DFT results

Ca2 Cu1 Ru1 Zn6 (C2/m, No. 12)
functional: PET-OMat-S (machine-learned potential)
atomic volume: 20.5 Å^3/atom

Al1 Cu2 Zr5(100) surface (I4/mmm, No. 139), thickness t = 8.6 Å
functional: PET-MAD-S 1.6 (machine-learned potential)
specific surface energy: 1.76 J/m2

Pt2NiAgAl6 (P3m1)
functional: HSE06 hybrid DFT
theoretical E_gap: 0.00 eV

Cd2 Cs1 Rb1 Sb2 (P-3m1, No. 164), Ge substituting for Sb, substituted fraction x = 1/8
functional: GGA-PBEsol
remark: doubtful
total magnetic moment per cell: 0.439 Bohr magnetons
largest local magnetic moment (spin contribution): 0.115 Bohr magnetons